Simulation summary

Sc3WRe5 (P63/mcm), (11-20) surface by r²SCAN => WF 3.69 eV
Fe3Co2B3 (I-42m), (310) surface by r²SCAN => WF 4.51 eV
TiTa2 (P42/mnm), (201) surface by r²SCAN => WF 3.81 eV
FeRh2Zn (101) (#139) by r²SCAN => WF 4.52 eV
Li2Pd3Be2 (I4/mmm), (001) surface by r²SCAN => WF 2.47 eV
Cu2Be3B (02-21) (#166) by PBEsol => WF 4.78 eV
NbVN3 (Cmcm), (011) surface by r²SCAN => WF 4.94 eV
TiMo2Au (101) (#131) by r²SCAN => WF 4.22 eV
Ti6O (2-1-12) (#163) by r²SCAN => WF 3.99 eV
La3Mg3Ni2Zn (10-10) (#189), ISPIN = 1 by PBEsol => WF 2.70 eV
MoTe (14-50) (#176) by LDA => WF 5.03 eV
Zr3In (Pm-3n), (111) surface by r²SCAN => WF 3.64 eV
CoPt (001) (#12) by r²SCAN => WF 5.13 eV
Ac3GeS2 (100) (#51) by r²SCAN => WF 2.44 eV
TiAl2Ge (101) (#63) by r²SCAN => WF 4.19 eV
Nb2PSe2 (0001) (#194) by PBEsol => WF 5.59 eV
K2Br (10-13) (#194) by r²SCAN => WF 2.17 eV
Ta2MoN5 (110) (#63) by r2SCAN+rVV10 => WF 4.38 eV
Co3Be2Al (10-13) (#164), ISPIN = 1 by r²SCAN => WF 4.73 eV
Ni2PtRhO8 (10-1) (#10) by r²SCAN => WF 7.27 eV
Y2W5O2 (109) (#139) by r2SCAN+rVV10 => WF 4.24 eV
YPtSb (F-43m), (100) surface by r²SCAN => WF 3.74 eV
L10 PtZn (101) by PBEsol => WF 5.10 eV
RhIrP (Fm-3m), (100) surface by r²SCAN => WF 4.96 eV